With r2SCAN, we obtain for Ti3NbMn8 in No. 156 an enthalpy of formation of -0.1 eV/atom.
Calculations on Co3TeO8 in No. 1 with r²SCAN+U yield an enthalpy of formation of -1.1 eV/atom.
With r²SCAN+U, we obtain for Ca8Mn5Ti3O23 in No. 25 an enthalpy of formation of -2.8 eV/atom.
With r2SCAN, we obtain for ScNbGa in No. 129 an enthalpy of formation of -0.5 eV/atom.
Calculations on YRuAl5 in No. 123 with r2SCAN yield an enthalpy of formation of -0.6 eV/atom.
With r²SCAN+rVV10, we obtain for CsI2Br in No. 62 an enthalpy of formation of -1.1 eV/atom.
Calculations on Sr3MgZn3 in No. 63 with r2SCAN yield an enthalpy of formation of -0.2 eV/atom.
Calculations on In2CrF5 in No. 2 with r²SCAN+U yield an enthalpy of formation of -2.5 eV/atom.